## Sc5C2Cl9 (space group P-1, #2)
r2SCAN results
bulk modulus B: 30 GPa

## Co3Ru (space group P-6m2)
r2SCAN results
bulk modulus B: 241 GPa

## RbCu2Sb2 (space group C2/m)
r2SCAN results
bulk modulus B: 31 GPa

## MnFe5Al6 intermetallic (space group Cmmm, #65)
r2SCAN results
bulk modulus B: 133 GPa

## La16CuO16Se3S8 (space group Cm, #8)
r2SCAN results
bulk modulus B: 76 GPa

## barium copper phosphide (BaCu8P4) (space group I4/m, #87)
r2SCAN results
bulk modulus B: 102 GPa

## In2Cr3O8 (space group C2/m)
r2SCAN+rVV10 results
bulk modulus B: 193 GPa

## Pd8InAl2 intermetallic (space group C2/m, #12)
r2SCAN results
bulk modulus B: 163 GPa

## La3InTe2 (space group Immm)
r2SCAN+rVV10 results
bulk modulus B: 54 GPa

## strontium bismuth oxide (Sr6BiO8) (space group Fm-3m, #225)
r2SCAN results
bulk modulus B: 86 GPa

## Cs2Se (space group Pnma)
r2SCAN+rVV10 results
bulk modulus B: 14 GPa

## tantalum aluminum carbide (Ta4AlC2) (space group Cmcm, #63)
r2SCAN results
bulk modulus B: 240 GPa